Calculated properties

monoclinic Zr$_2$Nb$_2$Fe$_4$AsP$_3$ (space group #6) / HSE03 (remark: doubtful: it includes the strain energy of another functional's geometry) / energy of mixing from ZrNbFe2P2 and ZrNbFe2As2 in the Pmn21 structure: 7.386 meV/atom
InGaZnO4 (space group R3m), Zr substituting for Ga, 1 in 4 / HSE06 / calculated widest gap near the Fermi level: 2.729 eV / calculated gap between filled and empty levels: 0.000 eV; vs experiment: undoped InGaZnO4 (R-3m): band gap = 3.5 eV (single crystal)
(10$\bar{1}$0)-oriented trigonal Nb$_2$C surface (space group #164), t$_{film}$ = 13.5 Å / r²SCAN (remark: doubtful: it includes the strain energy of another functional's geometry) / surface energy: 3.24 J/m2
monoclinic ordered PbS$_{0.4}$Se$_{0.6}$ (space group #12), In substituting for Pb (next to 6 Se), 1 in every 15 substituted / M05-2X (remark: doubtful) / net spin moment of the cell: 0.500 μB / largest spin moment on one atom: 0.154 μB
(100)-oriented tetragonal LiRaAgAs$_2$ surface (space group #119), t$_{film}$ = 6.9 Å / r²SCAN / mean distance to the nearest neighbour: 2.760 Å / distance between the film's outermost nuclei: 6.768 Å / shortest distance between two atoms: 2.549 Å
hexagonal Fe$_5$Ge$_3$ (space group #193), In substituting for Ge, 1 in every 12 substituted / r²SCAN (remark: doubtful) / net spin moment of the cell: 46.99 μB
ZnAs2F12 (space group P-1), sheet, 1 layer / SCAN+rVV10 (remark: doubtful: it includes the strain energy of another functional's geometry) / energy of formation: -2.31 eV/atom
monoclinic TiBr$_2$ (space group #12), two-dimensional crystal, 4-layer slab / r2SCAN+D3(BJ) / electron affinity: 4.23 eV
tetragonal Ta$_4$N$_5$ (space group #87), Sb substituting for Ta, 1 in every 16 substituted / r²SCAN (remark: doubtful) / substitution energy: 6.71 eV
CaCo2As2 (space group P4/nmm) / r²SCAN / net moment: 0.14 μB/atom
LiCdPSe4 (space group I-4) / HSE06 / calculated smallest direct gap: 3.176 eV
monoclinic Pt$_3$S$_2$Se$_2$Te$_2$ (space group #12) / r²SCAN / density of states within about 0.2 eV of the Fermi level: 0.207 states/eV per atom
(010)-oriented orthorhombic Al$_3$As$_2$Sb surface (space group #31), t$_{film}$ = 12.4 Å / HSE06 / ionization energy: 5.47 eV
(11$\bar{2}$0)-oriented trigonal CoPd$_4$Ni$_3$ surface (space group #156), t$_{film}$ = 5.3 Å / PBEsol / surface energy: 2.08 J/m2
rhombohedral KLi$_6$IrO$_6$ (space group #166), neutral O self-interstitial, simulation box of 28 atoms / r2SCAN+D3(BJ)-ATM / density of states within about 0.4 eV of the Fermi level: 0.168 states/eV per atom / spin polarisation near the Fermi level: -93.93 % / net spin moment of the cell: 4 μB / largest spin moment on one atom: 1.081 μB
pseudobrookite-type MgTi$_2$O$_5$, In substituting for Mg, 1 in every 6 substituted / PBEsol (remark: doubtful: the moment doesn't fit the electron count, so bands are partly filled on this k-mesh) / net spin moment of the cell: 0.667 μB / largest spin moment on one atom: 0.050 μB
hexagonal VSe (space group #194), Rh substituting for vanadium, 1 in every 18 substituted / HSE06 (remark: not the ground state) / net spin moment of the cell: 52 μB / largest spin moment on one atom: 2.651 μB
(110)-oriented orthorhombic KO surface (space group #64), t$_{film}$ = 7.2 Å / HISS / electron affinity: 0.66 eV
hexagonal CrRu$_3$ (space group #187) / PBEsol / calculated band gap: 0.00 eV
monoclinic GeBiSbTe4 (space group P2), neutral antimony self-interstitial, 28-atom cell, chemical potentials of the pure elements / LDA (remark: doubtful: it includes the strain energy of another functional's geometry) / defect formation energy: -0.69 eV
tetragonal CaZrIr$_2$Al (space group #119) / PBEsol / elastic constant C33: 222.9 GPa / elastic constant C44: 27.54 GPa / Poisson's ratio (Hill average): 0.377 / longitudinal speed of sound in a polycrystal: 4.373 km/s / transverse speed of sound in a polycrystal: 1.942 km/s / elastic Debye temperature: 241.1 K
GaAlAsSb (space group Cm), (010) surface, 8.0 Å film / HSE03 / density of states within about 0.2 eV of the Fermi level: 0.430 states/eV per atom
triclinic TaReS$_4$ (space group #2), Cl substituting for S (site 3 of 4), 1 in every 24 substituted / optB88-vdW (remark: doubtful: it includes the strain energy of another functional's geometry) / substitution energy: -0.34 eV
(11$\bar{2}$0)-oriented rhombohedral TiSiC$_2$ surface (space group #160), t$_{film}$ = 6.3 Å / PBEsol (remark: doubtful: the cells may differ in a second way, such as a distortion that only some of them made, so their differences needn't come from the stated change) / ionization energy: 4.38 eV
trigonal CoC$_6$N$_6$H$_3$ (space group #162), neutral vacancy on the H sublattice, 32-atom simulation cell, with respect to the elemental phases / r2SCAN+rVV10 / defect formation energy: 3.75 eV
Pd$_5$SnSe$_2$, Mn substituting for Pd (10-fold site) in a sheet, 1 in every 20 substituted / PBEsol (remark: doubtful) / substitution energy: 0.22 eV
(110)-oriented orthorhombic Co$_4$Ni$_3$ surface (space group #71), t$_{film}$ = 10.0 Å / r²SCAN / calculated band gap: 0.00 eV
γ-Nb$_4$N$_3$, Co substituting for Nb (4-fold site), doped with 25% cobalt / HSE06 / density of states within about 0.4 eV of the Fermi level: 0.422 states/eV per atom
(110)-oriented tetragonal TiNb$_2$Cu surface (space group #99), t$_{film}$ = 4.6 Å / r²SCAN / calculated band gap: 0.00 eV
orthorhombic Rh$_4$Pd (space group #71) / PBEsol / density of states within about 0.4 eV of the Fermi level: 1.466 states/eV per atom
trigonal CaPtSn (space group #157), Ga substituting for Sn, 1 in every 9 substituted / r²SCAN / lattice constant a: 7.341 Å / lattice constant c: 4.211 Å / mean distance from the doped site to its 4 nearest neighbours: 2.741 Å / change in volume per atom: -1.093 %
Y5AuTe4, slab model of the (001) surface, about 9 Å thick, orientation given in the ordered crystal's axes, with scandium in place of the outermost yttrium / PBEsol / work function: 3.49 eV